Calculated properties

Q: What does r2SCAN give for Al<sub>5</sub>InN<sub>6</sub> [#156] (remark: doubtful: it includes the strain energy of another functional's geometry)?
A: The energy of formation is -1.3 eV/atom.

Q: What does PBEsol give for MnNbO<sub>4</sub> [#65] (remark: not the ground state)?
A: The energy of formation is -2.3 eV/atom.